Hf0.72Si0.19Zr0.09O0.8N0.8 glass was studied in r2SCAN+rVV10 (remark: a learned potential made the glass), where its ⟨Z*⟩ of Hf equals 4.84 e, its ⟨Z*⟩ of N equals -3.12 e, its ⟨Z*⟩ of O equals -2.59 e, its ⟨Z*⟩ of Si equals 3.42 e and its ⟨Z*⟩ of Zr equals 4.94 e. amorphous Ta84Al16 oxide was studied in r2SCAN+rVV10 (remark: a learned potential made the glass; this method failed its lab check; its conductivities tend to be low), where its κAF at room temperature equals 0.657 W/(m·K) and its 300 K thermal diffusivity equals 0.304 mm²/s. Interstitial Ni in amorphous HfSiO4 (mean over sites) was studied in r²SCAN (remark: the same calculation in HSE06 failed its lab check; a learned potential made the glass), where its (+3/+2) level relative to the valence band maximum equals -0.46 eV, its (+2/+1) level relative to the valence band maximum equals 2.16 eV and its (+1/0) level relative to the valence band maximum equals 3.34 eV. Si0.93La0.07O1.55N0.27 glass was studied in r²SCAN (remark: a learned potential made the glass), where its ΔEf equals -2.614 eV/atom. amorphous Al75Ge20Zr5 oxide was studied in r2SCAN+rVV10 (remark: a learned potential made the glass), where its harmonic lattice specific heat CV at 100 K equals 0.208 kJ/(kg K), its harmonic lattice specific heat CV at 150 K equals 0.353 kJ/(kg K), its harmonic lattice specific heat CV at 200 K equals 0.479 kJ/(kg K), its harmonic lattice specific heat CV at 250 K equals 0.582 kJ/(kg K), its harmonic lattice specific heat CV at room temperature equals 0.663 kJ/(kg K) and its harmonic lattice specific heat CV at 400 K equals 0.775 kJ/(kg K). Within r2SCAN+rVV10, Ta2O5-ZrO2-Al2O3 glass (molar ratio 33.1:49.6:17.3) (remark: a learned potential made the glass) is found to have a specific mass of 6.30 g/cm3. In2O3-Ga2O3-HfO2 glass (molar ratio 48.7:25.2:26.1) was studied in r2SCAN+rVV10 (remark: a learned potential made the glass), where its gravimetric density equals 6.943 g/cm3, its modulus of elasticity equals 117.517 GPa, its mean coordination of the cations equals 5.472, its average nearest-neighbor bond length equals 2.086 Å and its energy of formation equals -2.176 eV/atom. SiO2-Al2O3 glass (molar ratio 73.4:26.6) was studied in r2SCAN+rVV10 (remark: a learned potential made the glass), where its ε∞ equals 2.30 and its static dielectric constant equals 4.94.